Calculated properties

At the harmonic transition-state theory on optB88-vdW//rev-vdW-DF2 level, CH3C(CH)CHC(CH3)CH2O* + O* → CH3C(C)CHC(CH3)CH2O* + OH* on Ru(10-11) (remark: the same calculation in rev-vdW-DF2 missed its lab check on barriers) shows a log10 of the forward rate constant in site⁻¹ s⁻¹ at 200 °C and unit coverages of 0.8, a log10 of the forward rate constant in site⁻¹ s⁻¹ at 300 °C and unit coverages of 3.0, a log10 of the forward rate constant in site⁻¹ s⁻¹ at 400 °C and unit coverages of 4.6 and a log₁₀(k_−1/s⁻¹), reverse step, per site with θ = 1 for each reacting adsorbate, T = 300 °C of 3.9.

According to harmonic transition-state theory on r2SCAN+rVV10//rev-vdW-DF2, the surface dissociation step Hf(NH)I* + * → HfNI* + H* on Hf/N-terminated HfN(100) (remark: the same calculation in rev-vdW-DF2 missed its lab check on barriers; the program warned about an electronic state; the barrier may be too low, as DFT didn't follow the whole path) has a log₁₀ of the forward rate constant kf (s⁻¹) at 200 °C of 2.3, a log₁₀ of the forward rate constant kf (s⁻¹) at 300 °C of 4.1, a log₁₀ of the forward rate constant kf (s⁻¹) at 400 °C of 5.4 and a log₁₀(k_−1/s⁻¹), reverse step, per site with θ = 1 for each reacting adsorbate, T = 300 °C of 5.5.

According to harmonic transition-state theory on r2SCAN+rVV10//rev-vdW-DF2, the surface reaction CH3OH_ads → CH2OH_ads + H_ads on single-crystal Mo(321) (remark: the same calculation in rev-vdW-DF2 missed its lab check on barriers) has a log₁₀ of the forward rate constant kf (s⁻¹) at 200 °C of 6.4, a log₁₀ of the forward rate constant kf (s⁻¹) at 300 °C of 7.4, a log₁₀ of the forward rate constant kf (s⁻¹) at 400 °C of 8.1, a log₁₀(k_−1/s⁻¹), reverse step, per site with θ = 1 for each reacting adsorbate, T = 300 °C of 0.0 and a log10 of the reactive sticking probability at 300 °C of 0.0.

According to harmonic transition-state theory on rev-vdW-DF2, IrF6* + BH2* → IrF5* + BH2F* on Ir(211) (remark: this method missed its lab check on barriers; DFT didn't follow the whole path; further bonds break past the saddle) has a log10 of the forward rate constant in site⁻¹ s⁻¹ at 200 °C and unit coverages of 8.2, a log10 of the forward rate constant in site⁻¹ s⁻¹ at 300 °C and unit coverages of 9.0 and a log10 of the forward rate constant in site⁻¹ s⁻¹ at 400 °C and unit coverages of 9.6.

According to harmonic transition-state theory on rev-vdW-DF2, splitting of chemisorbed NH2 into adsorbed NH and a hydrogen adatom on Al-terminated RuAl(100) (remark: this method missed its lab check on barriers) has a log₁₀ of the forward rate constant kf (s⁻¹) at 200 °C of -0.8, a log₁₀ of the forward rate constant kf (s⁻¹) at 300 °C of 1.7, a log₁₀ of the forward rate constant kf (s⁻¹) at 400 °C of 3.4 and a log₁₀(k_−1/s⁻¹), reverse step, per site with θ = 1 for each reacting adsorbate, T = 300 °C of 6.1.

According to harmonic transition-state theory on r2SCAN+rVV10//rev-vdW-DF2, CH2CN* → CH2* + CN* on Si-terminated TaSi2(10-12) (remark: the same calculation in rev-vdW-DF2 missed its lab check on barriers; the surface itself rearranges) has a log₁₀ of the forward rate constant kf (s⁻¹) at 200 °C of 10.0, a log₁₀ of the forward rate constant kf (s⁻¹) at 300 °C of 10.5, a log₁₀ of the forward rate constant kf (s⁻¹) at 400 °C of 10.9 and a log₁₀(k_−1/s⁻¹), reverse step, per site with θ = 1 for each reacting adsorbate, T = 300 °C of 8.8.

According to harmonic transition-state theory on rev-vdW-DF2, splitting of chemisorbed SiI2CH3 into adsorbed SiICH3 and an iodine adatom on Si-terminated WSi2(112) with the tetragonal structure (remark: this method missed its lab check on barriers) has a log₁₀ of the forward rate constant kf (s⁻¹) at 200 °C of 8.7, a log₁₀ of the forward rate constant kf (s⁻¹) at 300 °C of 9.4, a log₁₀ of the forward rate constant kf (s⁻¹) at 400 °C of 9.8 and a log₁₀(k_−1/s⁻¹), reverse step, per site with θ = 1 for each reacting adsorbate, T = 300 °C of 5.3.

At the harmonic transition-state theory on r2SCAN+rVV10//rev-vdW-DF2 level, the reaction Ta(N(CH3)2)* → Ta(CH3NCH2)* + H* on N-terminated ε-TaN(10-11) (remark: the same calculation in rev-vdW-DF2 missed its lab check on barriers; the barrier may be too low, as DFT didn't follow the whole path) shows a log₁₀ of the forward rate constant kf (s⁻¹) at 200 °C of 8.4, a log₁₀ of the forward rate constant kf (s⁻¹) at 300 °C of 9.1, a log₁₀ of the forward rate constant kf (s⁻¹) at 400 °C of 9.6 and a log₁₀(k_−1/s⁻¹), reverse step, per site with θ = 1 for each reacting adsorbate, T = 300 °C of -0.8.

According to harmonic transition-state theory on RPBE//rev-vdW-DF2, the reaction Al(N(CH3)2)3* + TiCl4* → Al(N(CH3)2)3Cl* + TiCl3* on Al-terminated γ-TiAl(110) has a log10 of the forward rate constant in site⁻¹ s⁻¹ at 200 °C and unit coverages of 1.5, a log10 of the forward rate constant in site⁻¹ s⁻¹ at 300 °C and unit coverages of 3.6 and a log10 of the forward rate constant in site⁻¹ s⁻¹ at 400 °C and unit coverages of 5.0.

According to harmonic transition-state theory on optB88-vdW//rev-vdW-DF2, RhCl(PF3)2* → Rh(PF3)2* + Cl* on Rh(111) precovered with 3.8 NH/nm² (cell cross-section 1.57 nm^2) (remark: the same calculation in rev-vdW-DF2 missed its lab check on clean surfaces' barriers; it may split as it lands; may be too fast, as any rise to the separated fragments isn't counted) has a log₁₀ of the forward rate constant kf (s⁻¹) at 200 °C of 8.7, a log₁₀ of the forward rate constant kf (s⁻¹) at 300 °C of 9.4 and a log₁₀ of the forward rate constant kf (s⁻¹) at 400 °C of 10.0.

According to harmonic transition-state theory on r2SCAN+rVV10//rev-vdW-DF2, the TiCl4* + AlCl2* → AlCl3* + TiCl3* step on the (110) surface of Al3Ti with Al termination (remark: the same calculation in rev-vdW-DF2 missed its lab check on barriers; may include the slab's own magnetism) has a log10 of the forward rate constant in site⁻¹ s⁻¹ at 200 °C and unit coverages of 9.1, a log10 of the forward rate constant in site⁻¹ s⁻¹ at 300 °C and unit coverages of 9.7, a log10 of the forward rate constant in site⁻¹ s⁻¹ at 400 °C and unit coverages of 10.1 and a log₁₀(k_−1/s⁻¹), reverse step, per site with θ = 1 for each reacting adsorbate, T = 300 °C of 9.9.

At the harmonic transition-state theory on r2SCAN+rVV10//rev-vdW-DF2 level, the elementary step *MoOBr3 → *MoOBr2 + *Br on tetragonal-phase MoSi2(110) with mixed Mo/Si termination (remark: the same calculation in rev-vdW-DF2 missed its lab check on barriers) shows a log₁₀ of the forward rate constant kf (s⁻¹) at 200 °C of 10.9, a log₁₀ of the forward rate constant kf (s⁻¹) at 300 °C of 11.2, a log₁₀ of the forward rate constant kf (s⁻¹) at 400 °C of 11.5 and a log₁₀(k_−1/s⁻¹), reverse step, per site with θ = 1 for each reacting adsorbate, T = 300 °C of 11.9.

At the harmonic transition-state theory on optB88-vdW//rev-vdW-DF2 level, splitting of chemisorbed AlBrI2 into adsorbed AlI2 and a bromine adatom on Al-terminated Al3Ta(110) (remark: the same calculation in rev-vdW-DF2 missed its lab check on barriers) shows a log₁₀ of the forward rate constant kf (s⁻¹) at 200 °C of 8.8, a log₁₀ of the forward rate constant kf (s⁻¹) at 300 °C of 9.4, a log₁₀ of the forward rate constant kf (s⁻¹) at 400 °C of 9.9, a log₁₀(k_−1/s⁻¹), reverse step, per site with θ = 1 for each reacting adsorbate, T = 300 °C of 11.8 and a log10 of the reactive sticking probability at 300 °C of 0.0.

According to harmonic transition-state theory on r2SCAN+rVV10//rev-vdW-DF2, the reaction RhCl* + H* → Rh* + HCl* on Si-terminated MnP-type RhSi(011) (axes b < a < c) (remark: the same calculation in rev-vdW-DF2 missed its lab check on barriers) has a log10 of the forward rate constant in site⁻¹ s⁻¹ at 200 °C and unit coverages of -2.9, a log10 of the forward rate constant in site⁻¹ s⁻¹ at 300 °C and unit coverages of 0.0, a log10 of the forward rate constant in site⁻¹ s⁻¹ at 400 °C and unit coverages of 2.1 and a log₁₀(k_−1/s⁻¹), reverse step, per site with θ = 1 for each reacting adsorbate, T = 300 °C of 12.2.

At the harmonic transition-state theory on optB88-vdW//rev-vdW-DF2 level, Mo(NH2)F3_ads + H_ads → Mo(NH2)F2_ads + HF_ads on Mo2N(001) (β phase, Mo/N-terminated) (remark: the same calculation in rev-vdW-DF2 missed its lab check on barriers) shows a log10 of the forward rate constant in site⁻¹ s⁻¹ at 200 °C and unit coverages of -8.4, a log10 of the forward rate constant in site⁻¹ s⁻¹ at 300 °C and unit coverages of -4.5, a log10 of the forward rate constant in site⁻¹ s⁻¹ at 400 °C and unit coverages of -1.8 and a log₁₀(k_−1/s⁻¹), reverse step, per site with θ = 1 for each reacting adsorbate, T = 300 °C of 11.2.

According to harmonic transition-state theory on rev-vdW-DF2, the reaction CH3CH(CH3)CH3* → CH3CH(CH2)CH3* + H* on Al-terminated θ-CuAl2(001) (remark: this method missed its lab check on barriers) has a log₁₀ of the forward rate constant kf (s⁻¹) at 200 °C of -2.1, a log₁₀ of the forward rate constant kf (s⁻¹) at 300 °C of 0.4, a log₁₀ of the forward rate constant kf (s⁻¹) at 400 °C of 2.1, a log₁₀(k_−1/s⁻¹), reverse step, per site with θ = 1 for each reacting adsorbate, T = 300 °C of 3.1 and a log10 of the reactive sticking probability at 300 °C of -11.9.